Computed values

GaN in F-43m, in tension along [100], other stresses relaxed by RPBE => true tensile stress at 15% strain 29.8 GPa, true tensile stress at 17.5% strain 35.0 GPa, true tensile stress at 20% strain 39.9 GPa, true tensile stress at 22.5% strain 44.4 GPa, true tensile stress at 25% strain 48.4 GPa, true tensile stress at 27.5% strain 51.8 GPa
the reaction CH3NC(CH3)O* → CH3C(O)NCH2* + H* on Cu(111) by harmonic transition-state theory on optB88-vdW//rev-vdW-DF2 (remark: the same calculation in rev-vdW-DF2 missed its lab check on barriers) => log10 k$_f$(200 °C) in s⁻¹ -1.7, log10 k$_f$(300 °C) in s⁻¹ 0.8, log10 k$_f$(400 °C) in s⁻¹ 2.5, log10 k$_b$ (s⁻¹ per site, unit coverages) at 300 °C 7.8
magnesium zinc selenide (MgZn$_3$Se$_4$) in P$\bar{4}$3m, no. 215, C$_{\mathrm{Mg}}$ center, an ordered alloy by r2SCAN with HSE06 band edges => highest stable charge state 2 e
IGZO in P2/m, no. 10, (Zn$_{\mathrm{Ga}}$ + Si$_{\mathrm{Ga}}$) complex, with its cations ordered, net spin 1 μB at charge +1 and 0 μB at charge 0 by HSE06 + one-dimensional multiphonon theory (remark: other routes probably dominate; such values missed their lab check badly, and real capture can be far faster) => electron capture cross-section σ$_n$ at 300 K via direct multiphonon emission, defect charge q = +1 before capture 8.4e-22 cm², electron capture cross-section σ$_n$ at 150 K via direct multiphonon emission, defect charge q = +1 before capture 2.6e-23 cm², electron capture cross-section σ$_n$ at 450 K via direct multiphonon emission, defect charge q = +1 before capture 1.1e-20 cm², direct multiphonon rate coefficient for electron capture at T = 300 K into the defect with initial charge q = +1 2e-14 cm³/s, activation energy of the electron capture cross-section near 300 K, charge state +1 0.16 eV
hydroxylated m-HfO$_2$($\bar{1}$11) termination (per nm²: 2.3 terminal OH, 2.3 μ-OH, 2.3 H$_2$O), surface O atom (bonded to H and Hf, and to Al of the adsorbate; level with the adsorbate-free surface's top heavy atom) beside the adsorbed product of the step O-H* + AlMe2(OiPr) → O-AlMe(OiPr)* + CH4, coverage 0.76 per nm² by r2SCAN ΔSCF on r2SCAN+rVV10 geometries (remark: its lab check passed, but had no case like this; the product may have lower forms) => O 1s BE (vs. E$_{vac}$ of the adsorbate-free surface, one-point calibration to experiment) 537.06 eV, O 1s chemical shift referenced to the substrate's own O 1s line 2.33 eV, ΔBE_initial(O 1s) vs. substrate peak 0.87 eV, relaxation contribution to the O 1s chemical shift with respect to the substrate peak 1.46 eV
first transition state in the aqueous cleavage of the Si-Ge bond of SiH2-Ge on an edge of a ten-atom cage cut from silicon and capped with H, as on a (100) face, with Si elsewhere (a cluster model of SiGe) by water, 3 further explicit waters, in pure water, direct path with no adduct; at this point: Si-O forms, Si-Ge breaks and 2 H transfers by B3LYP-D4/C-PCM => r(Si–Ge_leaving) 2.998 Å, magnitude of the unstable-mode frequency 540 1/cm, length of the forming Si–O bond 1.750 Å, ∠(incoming group···central atom–leaving group) 171 °
amorphous In-Ga-Zn-O (In:Ga:Zn = 2:1:1), H atom (of a hydroxyl; nearest O at 0.966 and 2.12 Å; its O has In at 2.12 Å (which has 6 O), In at 2.12 Å (6 O)) at interstitial H (charge +1; as a hydroxyl; nearest metals In at 2.5 Å, In at 2.5 Å, Ga at 2.5 Å, Ga at 2.5 Å and In at 2.9 Å) by r²SCAN (remark: such values missed their lab check, which had only other elements; a learned potential made the glass) => ²H quadrupolar coupling constant (C_Q) 0.294 MHz, η$_Q$ 0.03
gallium arsenide in F$\bar{4}$3m, no. 216, interstitial Be at the core of the 90° Shockley partial dislocation with Ga core atoms, Burgers vector 1/6⟨112⟩, line along ⟨110⟩, glide plane (111), core structure: glide set, with the double-period reconstruction, one defect per 16.0 Å of line by r²SCAN (remark: this method missed its lab check in Si) => E$_b$ to the dislocation (q = 0, E$_b$ > 0 attractive) 1.29 eV
beta-gallium oxide in C2/m, no. 12, (Li$_{\mathrm{Ga}}$ + Hf$_{\mathrm{Ga}}$) complex, charge 0, spin 1/2, on the Ga site with 6 O at a mean 2.00 Å and the Ga site with 6 O at a mean 2.00 Å, about C1 symmetry, nucleus: O with 3 Ga at 1.84 to 1.96 Å, 2.99 Å from the atom with the most spin by HSE => isotropic ¹⁷O HFCC -5.80 MHz, A$_{dip}$(¹⁷O) (A∥ = A$_{iso}$ + 2A_dip) -4.79 MHz, nuclear quadrupole coupling constant of ¹⁷O 4.69 MHz, quadrupolar asymmetry parameter η$_Q$ 0.43, ∫(ρ↑ − ρ↓) dV over the atom's Voronoi cell 0.025 electrons, s-projected spin magnetization within the atom's PAW sphere 0.001 electrons
Ru(0001) with a quarter monolayer of atomic oxygen adsorbed at hcp hollows in a (2×2) arrangement, C atom (bonded to 2 H, N and C; C-N 1.40 Å, C-C 1.52 Å; one of 3 alike) of intact adsorbed Hf(NEt2)4, coverage 0.57 per nm² by r2SCAN ΔSCF on r2SCAN+rVV10 geometries (remark: not checked against measurements) => core-level C 1s binding-energy shift (relative to C bonded to 2 H, N and C in gaseous Hf(NEt2)4, a mean over 8 such atoms, after adding the adsorbate-free surface's work function) -0.32 eV, initial-state part of the C 1s shift (relative to C bonded to 2 H, N and C in gaseous Hf(NEt2)4, a mean over 8 such atoms, after adding the adsorbate-free surface's work function) 2.12 eV, final-state (screening) part of the C 1s shift (relative to C bonded to 2 H, N and C in gaseous Hf(NEt2)4, a mean over 8 such atoms, after adding the adsorbate-free surface's work function) -2.44 eV
SiO$_2$ on strain-relaxed Si$_{0.25}$Ge$_{0.75}$(001), O atom (bonded to 2 Si at 1.62 to 1.67 Å with an angle of 119°; 3.1 Å from the defect's centre; 0.4 Å into the amorphous SiO2 from the interface) at a Ge dangling bond (backed by two Si and one Ge) (charge 0; spin moment 1 μB; 1.4 Å into the Si0.25Ge0.75 from the interface) in a stack by PBEsol ΔSCF on HSE06 geometries (remark: atoms' shifts narrowly missed their lab check; one small model of the interface; the alloy is an ordered stand-in; the mean of any spin-split line) => O 1s core-level shift relative to the same atom in the defect-free structure -0.05 eV
reaction Ti(CH3)(Cp)* → Ti(Cp)* + CH3* on Si/Ti-terminated C54-TiSi2(131) (axes a < b < c) by rev-vdW-DF2 (remark: this method puts whole depositions too far uphill) => surface reaction energy ΔE, each adsorbate in its own cell 0.67 eV
titanium nitride in Fm$\bar{3}$m, no. 225, close-packed A-type ledge, whose riser is a square microfacet, on the (111) face (nitrogen termination), unreconstructed, one layer high by GGA-PBEsol (remark: the same calculation in r2SCAN+rVV10 missed its lab check; the unreconstructed terrace may be unstable against steps) => isolated-step energy per unit length (extrapolated from terrace widths of 4.3 to 12.0 Å) -322.2 meV/Å
diamond (carbon), (Ge$_{\mathrm{C}}$ + B$_{\mathrm{C}}$) complex, charge 0, spin 1/2, about C3v symmetry, nucleus: C with 1 B at 1.54 Å and 3 C at 1.54 Å, 1.54 Å from the atom with the most spin, mean of 3 alike by r2SCAN on HSE06 geometries (remark: in a test radical the isotropic part was over 25% off the all-electron value) => A$_{iso}$(¹³C) 1.97 MHz, dipolar part of the ¹³C hyperfine interaction, (A∥ − A$_{iso}$)/2 5.18 MHz
InN (space group P63mc) with 2.78% Te occupancy of the N sites (8.9×10²⁰ Te atoms per cm³), periodic array of neutral dopants, at the undoped r2SCAN lattice, no spin-orbit coupling by HSE06 on r2SCAN geometries (remark: not checked against measurements) => number of free electrons donated by each dopant atom 1, calculated host bandgap before doping 0.660 eV
hydrogen-terminated Si(001)-2×1 surface, in-plane strain +1.5% (positive = tensile), neutral Pb atom on Si's site, 2.44 nm² cell by ωB97M-V//r2SCAN+rVV10 (remark: r2SCAN+rVV10 missed its lab check) => energy change on moving the atom from the ninth layer to the top layer 0.01 eV, ΔE(9→2), negative when favorable -0.24 eV, third-layer segregation energy between the dimer rows, referenced to the ninth layer, negative if favourable -0.36 eV, E$_{seg}$(9→3), site below a dimer row, negative = favourable 0.15 eV, E$_{seg}$, 9th → 4th layer, between dimer rows (negative if favorable) -0.26 eV, segregation energy from the ninth to the fourth atomic layer (under a dimer row), negative if favourable 0.20 eV
amorphous In-Zn-O with In:Zn = 1:2, O atom (bonded to 1 In and 3 Zn at 1.97 to 2.19 Å), defect-free, quenched sample 3 by r²SCAN (remark: such values missed their lab check; a learned potential made the glass) => ¹⁷O quadrupolar coupling constant C_Q -2.19 MHz, η$_Q$ 0.65
SiHCl$_3$* → SiHCl$_2$* + Cl* step on Mo$_3$Si(110) with Si termination and 8.9 Cl per nm² preadsorbed, 1.35 nm² cell by harmonic transition-state theory on optB88-vdW//rev-vdW-DF2 (remark: the same calculation in rev-vdW-DF2 missed its lab check on clean surfaces' barriers; the saddle has no imaginary mode on a rigid slab; the surface itself rearranges; the layer rearranges into a higher form than its reference, and a lower one may exist; DFT didn't follow the whole path; the saddle is mainly another motion than the bond's breaking) => log10 k$_f$(200 °C) in s⁻¹ -25.4, log10 k$_f$(300 °C) in s⁻¹ -19.2, log10 k$_f$(400 °C) in s⁻¹ -14.7, log10 of the reactive sticking probability at 300 °C, assuming no blocking by the layer -32.1
gaseous BCpMe2⁻, doublet, anion of: (cyclopentadienyl)dimethylborane by ωB97X-D3(BJ) => length of the shortest bond between central B and ligand C 1.611 Å, longest B–C distance from the central atom to a ligand 3.116 Å, C-B-C bond angle 116 °, θ$_{min}$(C–B–Cp) 100 °, maximum C–B–Cp angle 145 °
amorphous In-Ga-O with In:Ga = 1:5, Ga atom (bonded to 4 O; 3.68 Å from the defect) at an O vacancy (charge 0; the missing O was bonded to 3 Ga; nearest metals Ga at 1.5 Å, Ga at 1.5 Å, Ga at 3.4 Å, Ga at 3.7 Å and Ga at 3.7 Å) by r²SCAN (remark: such values missed their lab check; a learned potential made the glass; includes a lasting rearrangement of the glass) => C_Q(⁷¹Ga) 30.8 MHz, η$_Q$ 0.40
reactant complex of the gas-phase protolysis WH2Cp2 + HBr → WHCp2Br + H2, singlet by r2SCAN-D4//ωB97X-D3(BJ) (remark: not checked against measurements) => H − H(separated reactants) at 298 K -39.4 kJ mol⁻¹
the aqueous cleavage of the Si-N bond of Si(NH2)3-NH2 (a cluster model of silicon nitride) by acid hydrolysis with H3O⁺, 1 further explicit water, etchant at 1 mol/L, associative path by LC-ωPBE-D3(BJ)/SMD//B3LYP-D4 (remark: this method missed its lab check; with so few waters the barrier may be far off; ωB97M-V's Si-N barriers are far below those from measured etch rates) => ΔG‡(25 °C, largest rise from reactants or any earlier minimum) 38.4 kJ mol⁻¹, per-bond log10 TST rate (rate in s⁻¹) for 1 M etchant at T = 25 °C 6.1
amorphous In-Ga-Zn-O (In:Ga:Zn = 2:1:2), O atom (bonded to 2 In and 1 Ga; 2.71 Å from the defect) at interstitial H (charge -1; as a hydroxyl; nearest metals Zn at 2.4 Å, In at 2.5 Å, Zn at 2.6 Å, Zn at 3.0 Å and In at 3.0 Å) by r²SCAN (remark: such values missed their lab check; a learned potential made the glass; it may ionize in a larger cell; metals trap two of the electrons, and in HSE06 such forms are almost never as stable as charge +1; includes a lasting rearrangement of the glass) => ¹⁷O quadrupolar coupling constant C_Q 5.23 MHz, η$_Q$ 0.33
Ge substituting for Al at the Σ3 (111)[1$\bar{1}$0] symmetric tilt grain boundary in RhAl with the CsCl structure, one solute atom per 0.61 nm² by RPBE (remark: not checked against measurements; the fracture surfaces are metastable) => solute-induced change in the work of separation per solute atom in the Rice-Wang model, lowest-energy site on either fracture surface (negative = embrittling) -1.08 eV